DFT results

According to DFT (r2SCAN), VMn2 (P-3m1, #164) has a net moment of 0.00 μB/atom.
According to r²SCAN+U, CsNiCoF6 (Imma, #74) has a net moment of 0.22 μB/atom.
At the DFT (r2SCAN) level, Ba3NiTe4 (Pmmn, #59) shows a net moment of 0.00 μB/atom.
According to r²SCAN+rVV10, LaBi2ScO6 (I4mm, #107) has a net moment of 0.00 μB/atom.